Crystal & Symmetry & System & Functional & Remark & Result \\
\hline
V6CoGa & Pm-3 & (111) surface, ending in half a plane of Ga over 3 V & r2SCAN & - & γ_surf 2.7 J/m^2 \\
LuCr0.75Ni0.25O3 & Pnma & randomly mixed alloy & r²SCAN+U & - & ΔH_mix 2.0 meV/atom; alloy interaction parameter 0.054 eV per shared site; spin magnetisation per atom 0.50 μB/atom; crystallographic density Dx 8.67 g/cm3; relative volume of mixing ΔV_mix/V_Vegard 0.4 % \\
HfZrO4 & Pc & vacancy of O next to a vacancy of Zr, an ordered alloy & r2SCAN & the host may rearrange around v_O–v_Zr(0) & metastable charge-state transition level (0/-1) referenced to the VBM 0.66 eV \\
Mn4GaGeC2 & P-6m2 & single Ga ↔ Ge site swap, charge: 0 & r2SCAN & - & formation energy of a pair of neighbouring anti-site defects -0.09 eV \\
BaCaGeS4 & P21/m & (010)-oriented surface, a half layer of S termination above BaCaGeS2 and 2 S, from the bulk band edges & HSE06 & - & ionization energy 6.5 eV \\
BaSrTa2O7 & Immm & - & r2SCAN & - & dNN(Ta–O) 1.86 angstrom; dNN(Sr–O) 2.57 angstrom; dNN(Ba–O) 2.71 angstrom \\
barium germanate & P212121 & point defect v_O, site 4a at 0.24 0.1 0.59, in the growth that favours it most & r²SCAN with HSE06 band edges & further charges may be stable & defect formation enthalpy with the Fermi energy at midgap 0.57 eV \\
RuIn3 & P42/mnm & (001)-oriented surface, a half layer of In termination above In & r2SCAN & - & workfunction 4.0 eV \\
rock-salt SrO & Fm-3m & O migration by the vacancy mechanism, charge: -2, path: the easiest & r²SCAN on a learned potential's paths & - & migration barrier 1.65 eV \\
β-Ga2Se3 & Cc & Mg on Ga's site, site 4a at 0 0.09 0, in the growth that favours it most & r²SCAN with HSE06 band edges & further charges may be stable & defect formation energy of the 0 charge state for EF at the valence band edge 0.84 eV; defect formation energy of the -1 charge state for EF at the valence band edge 1.39 eV \\
BaMgBiF & P4/nmm & point defect O_F & HSE06 & - & charge-state transition level (0/-1) referenced to the VBM 0.05 eV; charge-state transition level (0/-1) under the CBM 1.45 eV \\
ZnZrNb2O8 & P2 & point defect v_Zr, in the growth that favours it most & r²SCAN with HSE06 band edges & further charges may be stable & defect formation energy of the +2 charge state for EF at the valence band edge 4.29 eV; defect formation energy of the +1 charge state for EF at the valence band edge 5.24 eV; defect formation energy of the 0 charge state for EF at the valence band edge 6.19 eV; defect formation energy of the -1 charge state for EF at the valence band edge 8.21 eV; defect formation energy of the -2 charge state for EF at the valence band edge 10.16 eV; defect formation energy of the -4 charge state for EF at the valence band edge 13.09 eV \\
akimotoite (magnesium metasilicate) & R-3 & point defect v_Mg, in the growth that favours it most & r²SCAN with HSE06 band edges & - & defect formation enthalpy with the Fermi energy at midgap -0.65 eV \\
CuAu-type In0.5Ga0.5As & - & point defect v_Ga & r²SCAN+rVV10 with HSE06 band edges & further charges may be stable & 0–0 transition energy for hole capture starting from charge state -3 0.48 eV; E_rel (h⁺ capture at q = -3) 0.07 eV; Eem (radiative h⁺ capture, initial charge -3) 0.40 eV; PL FWHM (300 K, hole capture, initial charge -3) 0.15 eV \\
tin niobate & C2/c & point defect v_Sn, in the growth that favours it most & r²SCAN with HSE06 band edges & - & defect formation enthalpy with the Fermi energy at midgap 1.30 eV \\
InGeS3 & P-31m & (10-13)-oriented surface, S termination above S, Ge (out of GeS), S (out of GeS), In, S and S & r²SCAN+rVV10 & - & γ_surf 0.3 J/m^2 \\
indium titanate & Pnma & point defect Ni_In, site 4c at 0.17 0.25 0.74, in the growth that favours it most & r²SCAN with HSE06 band edges & - & defect formation enthalpy with the Fermi energy at midgap 1.23 eV \\
Fe1.5Co0.5MnAl & Fm-3m & randomly mixed alloy & r2SCAN & The cell didn't keep the structure that is given, since it was strained by 9%, so its values are those of a distorted form & formation energy per atom -0.1 eV/atom \\
Gd0.25Y1.75O3 & Ia-3 & randomly mixed alloy & r2SCAN & - & mean magnitude of ms(Gd) inside atomic spheres 6.85 Bohr magnetons \\
NdP & Fm-3m & (100) surface, ending in NdP over NdP & r2SCAN & - & perpendicular relaxation of the outermost neodymium atoms away from the slab's central plane -0.10 angstrom; perpendicular relaxation of the outermost phosphorus atoms away from the slab's central plane -0.01 angstrom \\
Pd7Se4 & P21212 & (100)-oriented surface, Pd termination above Se & r2SCAN & - & perpendicular relaxation of the outermost palladium atoms away from the slab's central plane -0.30 angstrom \\
ZB gallium arsenide & - & Te_As–Sn_Ga center & r2SCAN & - & binding energy of the complex ((Sn_Ga-Te_As)[+2] formed from Sn_Ga[+1] + Te_As[+1], positive = bound) -0.47 eV \\
Cs3ZnH5 & I4/mcm & point defect Ba_Cs, site 8h at 0.18 0.68 0 & r²SCAN with HSE06 band edges & further charges may be stable & 0–0 transition energy for hole capture starting from charge state 0 2.91 eV; E_rel (h⁺ capture at q = 0) 0.54 eV; mean phonon energy ħω for hole capture at q = 0 83 meV; classical hole capture barrier from the configuration coordinate diagram (initial charge 0) 2.59 eV; Eem (radiative h⁺ capture, initial charge 0) 2.37 eV; PL FWHM (300 K, hole capture, initial charge 0) 0.52 eV \\
Cs3B6H12Se4Br & P63mc & point defect v_Se, site 2b at 1/3 2/3 0.28 & r²SCAN with HSE06 band edges & further charges may be stable & number of unpaired electrons (q = +1) 1; number of unpaired electrons (q = 0) 0.00 \\
Ag2ZnAlF7 weberite & - & (110)-oriented surface, a half layer of F termination above F and F & r2SCAN & - & surface energy averaged over both terminations 0.62 J/m^2; filled surface-state level above Ev 0.31 eV; half the trace of the mean surface stress tensor (tensile positive) 1.1 N/m \\
ordered W0.5Mo0.5O2 & P-1 & - & r2SCAN & - & mean atomic volume 11 Å^3/atom \\
Y6SeO12 & R-3 & S on O's site, site 18f at 0.04 0.18 0.89 & HSE06 & - & charge-state transition level (+3/+2) referenced to the VBM 0.30 eV; charge-state transition level (+3/+2) under the CBM 3.62 eV; charge-state transition level (+2/0) referenced to the VBM 1.58 eV; charge-state transition level (+2/0) under the CBM 2.34 eV \\
yttrium thiophosphate & I41/acd & point defect v_S, site 32g at 0.09 0.11 0.0 & r²SCAN with HSE06 band edges & further charges may be stable & number of unpaired electrons (q = +2) 0.00; number of unpaired electrons (q = +1) 1; number of unpaired electrons (q = 0) 0.00 \\
Ti5NbC6 & C2/m & neutral point defect v_Nb, Nb-rich & r2SCAN & - & E_f (unrelaxed) 9.00 eV; ΔM_net 0.0 Bohr magnetons \\
Ag2SiTe3 & P21/c & (001) surface, ending in Ag over Te & r²SCAN+rVV10 & - & γ_surf 0.3 J/m^2 \\
Y2ScInS6 & R3 & point defect Sn_In, in the growth that favours it most & r²SCAN with HSE06 band edges & - & defect formation energy of the +1 charge state for EF at the valence band edge -1.28 eV; defect formation energy of the 0 charge state for EF at the valence band edge 0.43 eV; defect formation energy of the -1 charge state for EF at the valence band edge 2.18 eV \\
Zn2SnSiP4 & I-4 & Zn on Sn's site & r²SCAN with HSE06 band edges & further charges may be stable & number of unpaired electrons (q = 0) 0.00; number of unpaired electrons (q = -1) 1; number of unpaired electrons (q = -2) 0.00 \\